First-principles data

formula, system, method, remark, energy of the heaped or upright form less the flat-lying form [eV]
W_2 cluster on monolayer WS2, non-reacted adsorption configuration, HSE06+D3(BJ)//r²SCAN+rVV10, the same calculation in r2SCAN+rVV10 missed its lab check; rests on an intact structure that is metastable against reacting with the surface, 0.23
Cu_5 cluster on the clean Ti-terminated TiN(111) surface, non-reacted adsorption configuration, r²SCAN+rVV10, "this method missed its lab check; a larger cell may hold a lower, longer shape; the program warned about an electronic state; the slab's magnetism may be an artefact", 1.20
Fe_3 cluster on monolayer WSe2, non-reacted adsorption configuration, GGA-PBEsol, the same calculation in r2SCAN+rVV10 missed its lab check; the flat form isn't level, -0.12
Mo_5 supported on α-cristobalite SiO2(101) at a surface NH2 coverage of 4.9 nm⁻², non-reacted adsorption configuration, GGA-PBEsol, "the same calculation in r2SCAN+rVV10 missed its lab check; may include a change of the surface itself; rests on an intact structure that is metastable against reacting with the surface; the surface is metastable, as it has a lower form", -1.57
5-atom silver nucleus on the clean TaC(100) surface, non-reacted adsorption configuration, GGA-PBEsol, the same calculation in r2SCAN+rVV10 missed its lab check, 0.02
"In6/MoS2 monolayer, freestanding, with 1 in 16 top S atoms vacant", non-reacted adsorption configuration, HSE06+D3(BJ)//r²SCAN+rVV10, "the same calculation in r2SCAN+rVV10 missed its lab check; a larger cell may hold a lower, longer shape; the program warned about an electronic state; the flat form isn't level", 0.25
"W_5/ZnO(10-10) (wurtzite, bare surface)", non-reacted adsorption configuration, r²SCAN+rVV10, "this method missed its lab check; a larger cell may hold a lower, longer shape; rests on an intact structure that is metastable against reacting with the surface; the flat form isn't level", -0.98
5-atom Nb cluster on single-layer hexagonal BN, non-reacted adsorption configuration, GGA-PBEsol, the same calculation in r2SCAN+rVV10 missed its lab check, -0.54
cluster of 6 Ag atoms on Si(111) with each top Si atom bonded to one CH3, non-reacted adsorption configuration, rev-vdW-DF2, the same calculation in r2SCAN+rVV10 missed its lab check; may include a change of the surface itself, 0.16
a 4-atom Ru cluster on bare ZrN(100), unreacted with the surface, GGA-PBEsol, the same calculation in r2SCAN+rVV10 missed its lab check, 0.01
Sn_3 supported on hydroxylated α-Al2O3 (0001) with 15.3 bridging OH/nm², non-reacted adsorption configuration, GGA-PBEsol, the same calculation in r2SCAN+rVV10 missed its lab check; may include a change of the surface itself; the flat form isn't level, -0.03
Rh ad-cluster of 3 atoms on Cu(100), non-reacted adsorption configuration, r²SCAN+rVV10, this method missed its lab check, 1.97
4-atom tin nucleus on clean θ-TaN(0001) (Ta-terminated), non-reacted adsorption configuration, RPBE, "the same calculation in r2SCAN+rVV10 missed its lab check; a larger cell may hold a lower, longer shape", 1.38
3-atom Co nanocluster on Ru(0001) with O occupying 25% of the hcp hollows in a (2×2) superstructure, non-reacted adsorption configuration, r²SCAN+rVV10, this method missed its lab check; the program warned about an electronic state; the slab's magnetism may be an artefact, 1.80
a 3-atom Rh cluster on bare NiAl(110), unreacted with the surface, RPBE, the same calculation in r2SCAN+rVV10 missed its lab check, 2.04
a 3-atom Cu cluster on bare RuO2(110), unreacted with the surface, r²SCAN+rVV10, this method missed its lab check; the slab's magnetism may be an artefact, 0.44
a 4-atom Mo cluster on bare α-MoO3(010), unreacted with the surface, GGA-PBEsol, "the same calculation in r2SCAN+rVV10 missed its lab check; an atom lies within the surface; a larger cell may hold a lower, longer shape; the program warned about an electronic state; the flat form isn't level", -0.82
Al ad-cluster of 5 atoms on Ti(0001), non-reacted adsorption configuration, RPBE, "the same calculation in r2SCAN+rVV10 missed its lab check; a larger cell may hold a lower, longer shape; the slab's magnetism may be an artefact", 1.28
Ir_3 on ML 1T-PtSe2, non-reacted adsorption configuration, r²SCAN+rVV10, this method missed its lab check; rests on an intact structure that is metastable against reacting with the surface; the flat form isn't level, -0.13
Au ad-cluster of 3 atoms on Pt(111), non-reacted adsorption configuration, RPBE, the same calculation in r2SCAN+rVV10 missed its lab check, 0.26
Au ad-cluster of 3 atoms on Ir(111), non-reacted adsorption configuration, RPBE, the same calculation in r2SCAN+rVV10 missed its lab check, 0.30